GeO2 (C2/m), (001) surface, 19.6 Å film | MACE-MPA-0 (machine-learned potential) | surface formation energy: 0.56 J m⁻²